Calculated properties

Crystal  System  Theory  Remark  Result
Hf<sub>0.5</sub>Zr<sub>0.5</sub>O<sub>2</sub>, polar orthorhombic phase (Pca21)  (011) film, ε<sub>xx</sub> = ε<sub>yy</sub> = -2%, single SQS cell (Hf<sub>16</sub>Zr<sub>16</sub>O<sub>64</sub>), lowest unconstrained switching pathway found, 32 f.u. switched  r2SCAN+rVV10  -  volume per cation site (at the transition state) 32.90 Å³; computed band gap (at the transition state) 4.62 eV
tetragonal (P42/nmc) phase of ZrO<sub>2</sub> doped with Al on 12.5% of cation sites, with 3.12% of the O sites vacant for charge compensation  ε<sub>xx</sub> = ε<sub>yy</sub> = +2% referred to the polar phase's (001) plane, this phase's own lowest-energy orientation, one SQS realization, Zr<sub>28</sub>Al<sub>4</sub>O<sub>62</sub>  r2SCAN+rVV10  the tetragonal cell is distorted, and is tetragonal only on average  volume per cation site 34.32 Å³; mean in-plane stress (positive if tensile) 7.5 GPa
cation–anion co-doped tetragonal Hf<sub>0.5</sub>Zr<sub>0.5</sub>O<sub>2</sub> (P42/nmc) with La on 6.25% of cation sites and H on 3.12% of anion sites  zero stress, one Hf<sub>15</sub>Zr<sub>15</sub>La<sub>2</sub>O<sub>62</sub>H<sub>2</sub> special quasirandom structure (SQS)  r2SCAN+rVV10  -  volume per cation site 33.97 Å³
Hf<sub>0.5</sub>Zr<sub>0.5</sub>O<sub>2</sub>:Tb (Pca2₁, 6.25% cation-site substitution, 1.56% of O sites vacant for charge balance)  zero external stress, one special quasi-random Hf<sub>15</sub>Zr<sub>15</sub>Tb<sub>2</sub>O<sub>63</sub> cell, domain-wall-free switching with interchange of the spacer and polar layers  r2SCAN+rVV10  4f levels left out  volume per cation site (at the transition state) 33.91 Å³; computed band gap (at the transition state) 4.06 eV
layered hexagonal (held flat) GaN with As on 4.17% of the anion sites  stress-free, Ga48N46As2 cell  r2SCAN+rVV10  -  volume per cation site 23.19 Å³; c/a ratio 1.460
orthorhombic Pca2_1 HfO<sub>2</sub>:La (6.25% of cation sites) with compensating vacancies on 1.56% and additional uncompensated vacancies on 1.56% of the O sites  zero external stress, one special quasi-random Hf<sub>30</sub>La<sub>2</sub>O<sub>62</sub> cell, domain-wall-free switching with interchange of the spacer and polar layers  r2SCAN+rVV10  an electronic state is unsure  volume per cation site (at the transition state) 33.90 Å³; computed band gap (at the transition state) 1.11 eV
Ti-doped antipolar orthorhombic Pbca ZrO<sub>2</sub> with 12.5% of the cation sites occupied by Ti  ε<sub>xx</sub> = ε<sub>yy</sub> = 0% referred to the polar phase's (111) plane, this phase's own lowest-energy orientation, one SQS realization, Zr<sub>28</sub>Ti<sub>4</sub>O<sub>64</sub>  r2SCAN+rVV10  -  volume per cation site 33.06 Å³; mean in-plane stress (positive if tensile) 1.6 GPa
wurtzite AlN co-doped with Ca (16.7% of cation sites) and Hf (16.7% of cation sites)  (0001) film, ε<sub>xx</sub> = ε<sub>yy</sub> = -3%, single SQS cell (Al<sub>32</sub>Ca<sub>8</sub>Hf<sub>8</sub>N<sub>48</sub>), lowest unconstrained switching pathway found, 48 f.u. switched  r2SCAN+rVV10  -  volume per cation site (at the transition state) 23.76 Å³; c/a ratio (at the transition state) 1.676; computed band gap (at the transition state) 2.41 eV
zinc blende Zn<sub>0.67</sub>Mg<sub>0.33</sub>O doped with Ce on 2.08% of cation sites, charge-compensated by cation vacancies on 2.08% of cation sites  zero stress, one Zn<sub>30</sub>Mg<sub>16</sub>CeO<sub>48</sub> special quasirandom structure (SQS)  r2SCAN+rVV10  -  volume per cation site 23.46 Å³
HfO<sub>2</sub>:Gd (Pca2₁, 6.25% cation-site substitution, 1.56% of O sites vacant for charge balance)  (111) thin film, in-plane biaxial strain 0%, one Hf<sub>30</sub>Gd<sub>2</sub>O<sub>63</sub> quasirandom supercell, homogeneous ferroelectric switching along the polar/spacer layer-exchange path  r2SCAN+rVV10  4f levels left out  volume per cation site (at the transition state) 33.48 Å³; computed band gap (at the transition state) 4.21 eV